Computed values

Compound; Space group; Case; Functional; Remark; Result
orthorhombic In₂GaAl₂As₅; Imm2, no. 44; -; LDA; doubtful: it includes the strain energy of another functional's geometry; ΔEf -0.3 eV per atom
Mg3Cd3S4Te2; Cm; In substituting for Mg (site 1 of 3), 1 in 9; r2SCAN; -; "a-axis lattice constant 15.72 Å; cell length b 4.288 Å; unit-cell edge length c 10.16 Å; mean distance between the dopant and its 4 nearest neighbours 2.745 Å; atomic volume change ΔΩ/Ω0 1.418 %"
monoclinic Ga₄P₃Sb(010) slab; Cm, no. 8; slab thickness = 7.9 Å; r2SCAN; -; electron affinity χ 4.0 eV
triclinic BaIrO₅; P1̄, no. 2; -; LDA; -; DOS near EF (about ±0.4 eV) 0.585 states/eV per atom
monoclinic CaMg₂Au₂; P2/m, no. 10; substitutional Ag impurity at the Au site, 1/12 substitution; r2SCAN; -; DOS near EF (about ±0.4 eV) 0.435 states/eV per atom
rhombohedral NiB₄; R3̄m, no. 166; substitutional N impurity at the B site (7-fold site), 1/52 substitution; r2SCAN+SOC; -; substitutional energy 1.3 eV
tetragonal LaZr₈(001) slab; I4/mmm, no. 139; slab thickness = 4.5 Å; r2SCAN; -; E_vac − EF 3.6 eV
hexagonal La₂GaAl₂Ge; P6̄m2, no. 187; -; PET-OMAD-S (machine-learned potential); -; "single-crystal elastic constant C44 48.68 GPa; Poisson's ratio from the Hill-averaged bulk and shear moduli 0.230; longitudinal sound velocity vl (polycrystalline) 4.677 km/s; transverse sound velocity vt of the polycrystalline aggregate 2.770 km/s; θD from elastic constants 320.2 K"